DFT results

Task: estimate the r2SCAN result for rhombohedral Mg₄Ag₃Ge [R3̄m].
Answer: DOS near EF (about ±0.2 eV) 0.277 states/eV per atom

Task: estimate the r2SCAN result for the AuCu3-type Pu₃Ga(311) surface (6.7 Å film) (remark: not the ground state).
Answer: DOS near EF (about ±0.2 eV) 1.485 states/eV per atom, spin polarization ratio near the Fermi energy 57.51 % and maximum local spin moment 5.576 Bohr magnetons

Q: What does MS1 give for the (100) surface of Sc4CNO2 [I4/mmm] (6.7 Å film)?
A: The DOS near EF (about ±0.2 eV) is 0.206 states/eV per atom.

Q: What does LDA give for the tetragonal YGeS(101) surface [P4/nmm] (17.2 Å film) (remark: doubtful)?
A: The DOS near EF (about ±0.2 eV) is 0.267 states/eV per atom.

Q: What does HSE06 give for LaPdGa [P-62m]?
A: The DOS near EF (about ±0.2 eV) is 0.554 states/eV per atom.

Q: What does AM05 give for tetragonal TaCu [P4/nmm]?
A: The DOS near EF (about ±0.2 eV) is 0.762 states/eV per atom and the average band velocity magnitude at EF is 4.524 10⁵ m/s.

Task: estimate the HISS+SOC result for the cubic AuNiSb(110) surface [F4̄3m] (8.5 Å film).
Answer: DOS near EF (about ±0.2 eV) 0.362 states/eV per atom

Q: What does PBEsol give for the (110) surface of Zr2FeIn [P4/mmm] (11.1 Å film)?
A: The DOS near EF (about ±0.2 eV) is 0.774 states/eV per atom and the maximum local spin moment is 0.000 Bohr magnetons.

Q: What does PBEsol give for the orthorhombic Cr₄N(010) surface [Fdd2] (6.9 Å film)?
A: The DOS near EF (about ±0.2 eV) is 1.004 states/eV per atom.

Task: estimate the MS-PBEl result for MoIr5 [C2/m].
Answer: DOS near EF (about ±0.2 eV) 0.710 states/eV per atom

Q: What does vdW-DF3-opt2 give for the (10-10) surface of Ti3Cu4Si2 [P-62m] (15.7 Å film)?
A: The DOS near EF (about ±0.2 eV) is 0.592 states/eV per atom.

Q: What does r2SCAN give for the tetragonal ordered W₁.₅Mo₀.₅Cr(110) surface [P4/mmm] (4.3 Å film)?
A: The DOS near EF (about ±0.2 eV) is 1.133 states/eV per atom.

Q: What does r2SCAN give for the C40 TaGe₂(0001) surface (11.2 Å film)?
A: The DOS near EF (about ±0.2 eV) is 0.506 states/eV per atom.

Task: estimate the HSE06 result for ZnGa4Al5 [P2/m].
Answer: DOS near EF (about ±0.2 eV) 0.370 states/eV per atom

Task: estimate the r2SCAN result for the monoclinic YHf₅N₆(010) surface [C2/m] (14.5 Å film) (remark: doubtful).
Answer: DOS near EF (about ±0.2 eV) 0.353 states/eV per atom

Q: What does LDA give for the (100) surface of Ti2Cu3Al [Cmmm] (8.3 Å film)?
A: The DOS near EF (about ±0.2 eV) is 1.065 states/eV per atom, the spin polarization ratio near the Fermi energy is 5.54 % and the maximum local spin moment is 0.440 Bohr magnetons.